Computed values

* additional scandium atom in the amorphous Al<sub>2</sub>O<sub>3</sub> matrix, total charge +1, E<sub>F</sub> halfway between the band edges, sample mean over cells with the metal at each cell's lowest-energy site: DD-PBE0 on r²SCAN geometries (remark: not checked against measurements; a learned potential made the glass; the glass settled further in some cells; charge or spin leaves the guest in some cells) solution energy relative to an isolated Sc atom -5.31 eV
* additional molybdenum atom in the amorphous Ta<sub>2</sub>O<sub>5</sub> matrix, total charge +6, E<sub>F</sub> halfway between the band edges, sample mean over cells with the metal at each cell's lowest-energy site: DD-PBE0 on r²SCAN geometries (remark: not checked against measurements; a learned potential made the glass) solution energy relative to an isolated Mo atom -7.80 eV
* Si<sub>2</sub>W (space group I4/mmm, tetragonal), Ta in an interstitial position: r2SCAN (remark: not checked against measurements; may not be converged with the cell's size; it pushes an atom of W off its site) E<sub>sol</sub>(Ta) vs. bulk Ta 8.11 eV
* N<sub>2</sub>TaTi (space group I4<sub>1</sub>/amd, tetragonal), Ni atom occupying a Ta lattice site, alloy with an ordered atomic arrangement: optB86b-vdW on r²SCAN geometries (remark: not checked against measurements) solution energy of Ni relative to bulk Ni and bulk Ta 2.21 eV
* additional aluminum atom in the amorphous Nb<sub>2</sub>O<sub>5</sub> matrix, total charge +3, E<sub>F</sub> halfway between the band edges, sample mean over cells with the metal at each cell's lowest-energy site: DD-PBE0 on r²SCAN geometries (remark: not checked against measurements; a learned potential made the glass) solution energy relative to an isolated Al atom -10.48 eV
* additional strontium atom in the amorphous Al<sub>2</sub>O<sub>3</sub> matrix, total charge +2, E<sub>F</sub> halfway between the band edges, sample mean over cells with the metal at each cell's lowest-energy site: r2SCAN (remark: not checked against measurements; a learned potential made the glass) insertion energy relative to bulk Sr -2.79 eV, solution energy relative to an isolated Sr atom -4.62 eV
* Al<sub>2</sub>Cu (space group I4/mcm, tetragonal), P at a vacancy trap on the Al sublattice, P coordinated by 2 Cu and 4 Al, vacancy formation energy included, P referenced to P2 gas and removed Al to elemental Al: r2SCAN (remark: not checked against measurements) energy of solution ΔE<sub>sol</sub> (ZPE not included) -0.40 eV, heat of solution with zero-point correction -0.38 eV
* Al<sub>3</sub>Sc (space group Pm-3m, cubic), Hf atom occupying a Sc lattice site, rich limits from the elemental reference phases or the onset of spontaneous vacancy formation, neglecting secondary compound phases: r2SCAN (remark: not checked against measurements) solution energy of Hf under Al-rich conditions, relative to bulk Hf -1.77 eV, solution energy of Hf under Sc-rich conditions, relative to bulk Hf 0.20 eV
* additional molybdenum atom in the amorphous Si<sub>2</sub>N<sub>2</sub>O matrix, total charge +3, E<sub>F</sub> halfway between the band edges, sample mean over cells with the metal at each cell's lowest-energy site: r2SCAN (remark: not checked against measurements; a learned potential made the glass; the guest binds to a flaw of the glass in some cells) insertion energy relative to bulk Mo 6.54 eV, solution energy relative to an isolated Mo atom 0.92 eV
* HfN (space group Fm-3m, cubic), Li atom occupying a Hf lattice site, rich limits from the elemental reference phases or the onset of spontaneous vacancy formation, neglecting secondary compound phases: r2SCAN (remark: not checked against measurements) solution energy of Li under Hf-rich conditions, relative to bulk Li -0.38 eV, solution energy of Li under N-rich conditions, relative to bulk Li -1.26 eV
* additional lithium atom in the amorphous Sc<sub>2</sub>O<sub>3</sub> matrix, total charge +1, E<sub>F</sub> halfway between the band edges, sample mean over cells with the metal at each cell's lowest-energy site: r2SCAN (remark: not checked against measurements; a learned potential made the glass) insertion energy relative to bulk Li -1.97 eV, solution energy relative to an isolated Li atom -3.55 eV
* Si<sub>2</sub>Ti (space group Fddd, orthorhombic), Hf atom occupying a Ti lattice site, rich limits from the elemental reference phases or the onset of spontaneous vacancy formation, neglecting secondary compound phases: optB86b-vdW on r²SCAN geometries (remark: not checked against measurements) solution energy of Hf under Ti-rich conditions, relative to bulk Hf 0.35 eV, solution energy of Hf under Si-rich conditions, relative to bulk Hf -1.30 eV